Computed values

formula  space group  method  volume [A^3/atom]
In3AlN4  P3m1  DFT (PBEsol)  14.1
TaNbC  P3m1  PET-OMAD-S (machine-learned potential)  13.7
Hf2Te2HF3  Fmmm  DFT (PBEsol)  22.5
BiSbI6  R3  MACE-MPA-0+D3(BJ) (machine-learned potential)  40.8
ordered Sc2Se0.5Te2.5  Cm  rVV10  29.4
Ag2In3  P-3m1  PET-OMat-S (machine-learned potential)  24.0
TaNb2CN2  Pm  DFT (PBE)  11.8
Rb3AgCr2O8  P-3m1  DFT (PBE)  18.0